Calculated properties

* hexagonal palladium silicide(11-21) surface: r²SCAN E_ad of O using r²SCAN -0.022 eV, r2SCAN-calculated adsorption energy E_ads for OOH 2.87 eV, atomic oxygen adsorption energy minus OOH adsorption energy from the r²SCAN meta-GGA -2.89 eV
* Co2HfB2(001) surface (I4/mmm, no. 139): r²SCAN E_ad of O using r²SCAN -2.09 eV
* Co2Fe(110) surface (P4/mmm, no. 123): r²SCAN E_ad of O using r²SCAN -0.856 eV
* Mn2Nd(010) surface (Ama2, no. 40): r²SCAN E_ad of O using r²SCAN -2.78 eV, E_ad of N using r²SCAN -2.05 eV, difference in adsorption energies (N minus O) at the r²SCAN level 0.728 eV
* beta-Nb2C (P-31m): r²SCAN (remark: −3.56 eV on another face) E_ad of O using r²SCAN -2.849 eV
* rock-salt ZrC (Fm-3m), (100) surface, slab: large: r²SCAN E_ad of O using r²SCAN -0.304 eV
* Nb5V2 (I4/mmm), (103) surface, slab: large: r²SCAN E_ad of O using r²SCAN -2.802 eV
* FeMn2B2(111) surface (Cmmm, no. 65), slab: large: r²SCAN E_ad of O using r²SCAN -1.279 eV
* SnAgLu (P-62m, no. 189), slab: large: r²SCAN E_ad of O using r²SCAN -2.67 eV
* Co3Fe(111) surface (Pm-3m, no. 221): r²SCAN E_ad of O using r²SCAN -0.74 eV, E_ad of N using r²SCAN -0.66 eV, difference in adsorption energies (N minus O) at the r²SCAN level 0.074 eV
* Ga2Co3Ta(0001) surface (P-3m1, no. 164): r²SCAN E_ad of O using r²SCAN 0.034 eV
* Fe3Mn5(221) surface (Cmmm, no. 65): r²SCAN E_ad of O using r²SCAN -1.46 eV, E_ad of N using r²SCAN -0.98 eV, difference in adsorption energies (N minus O) at the r²SCAN level 0.477 eV
* ε-SnCu3(001) surface (Pmmn, no. 59): r²SCAN E_ad of O using r²SCAN 0.92 eV
* Ga2CoGd(131) surface (Cmmm, no. 65): r²SCAN E_ad of O using r²SCAN -1.91 eV
* AlNb2C MAX phase(0001) surface, slab: large: r²SCAN E_ad of O using r²SCAN -2.735 eV
* Pt3Ge2 (Pnma, no. 62): r²SCAN E_ad of O using r²SCAN 1.20 eV, difference in adsorption energies (H minus O) at the r²SCAN level -1.60 eV
* Fe3Ge(110) surface (Fm-3m, no. 225): r²SCAN E_ad of O using r²SCAN -0.938 eV
* Al8Fe4Sm(100) surface (I4/mmm, no. 139): r²SCAN E_ad of O using r²SCAN -1.93 eV, E_ad of N using r²SCAN -1.63 eV, difference in adsorption energies (N minus O) at the r²SCAN level 0.297 eV
* GaNb3C(130) surface (Cmcm, no. 63): r²SCAN E_ad of O using r²SCAN -2.513 eV
* L21 ZnCo2Ge(110) surface: r²SCAN E_ad of O using r²SCAN -0.129 eV
* Pt2Te3 (R-3m), (0001) surface: r²SCAN E_ad of O using r²SCAN 2.437 eV, r2SCAN-calculated adsorption energy E_ads for OOH 4.67 eV, atomic oxygen adsorption energy minus OOH adsorption energy from the r²SCAN meta-GGA -2.24 eV
* HfPt2Si(112) surface (Cmcm, no. 63): r²SCAN E_ad of O using r²SCAN -1.34 eV, E_ad of C using r²SCAN 2.82 eV, difference in adsorption energies (C minus O) at the r²SCAN level 4.158 eV
* Fe5Si2B(001) surface (I4/mcm, no. 140): r²SCAN E_ad of O using r²SCAN -0.57 eV, E_ad of N using r²SCAN -0.94 eV, difference in adsorption energies (N minus O) at the r²SCAN level -0.368 eV
* Ir5Co3(20-1) surface (C2/c, no. 15): r²SCAN E_ad of O using r²SCAN -0.052 eV
* Al3ZnTi2(131) surface (Cmmm, no. 65): r²SCAN E_ad of O using r²SCAN -2.751 eV
* RhAgTe4(100) surface (P2/m, no. 10): r²SCAN E_ad of O using r²SCAN 1.511 eV, r2SCAN-calculated adsorption energy E_ads for OOH 3.77 eV, atomic oxygen adsorption energy minus OOH adsorption energy from the r²SCAN meta-GGA -2.26 eV
* Ir8Fe3(113) surface (C2/m, no. 12): r²SCAN E_ad of O using r²SCAN 0.14 eV, E_ad of N using r²SCAN -0.61 eV, difference in adsorption energies (N minus O) at the r²SCAN level -0.751 eV
* D019 GaMn3(0001) surface, slab: large: r²SCAN E_ad of O using r²SCAN -1.56 eV
* iron monoboride (FeB) (Cmcm, no. 63), (111) facet: r²SCAN E_ad of O using r²SCAN -0.74 eV, E_ad of N using r²SCAN -0.47 eV, difference in adsorption energies (N minus O) at the r²SCAN level 0.271 eV
* NiSrGe(001) surface (Pnma, no. 62): r²SCAN E_ad of O using r²SCAN -1.24 eV, E_ad of N using r²SCAN -0.22 eV, difference in adsorption energies (N minus O) at the r²SCAN level 1.027 eV
* V2TaC(010) surface (Cmcm, no. 63): r²SCAN E_ad of O using r²SCAN -3.033 eV
* FeMnP2(110) surface (Pmc21, no. 26): r²SCAN E_ad of O using r²SCAN 0.55 eV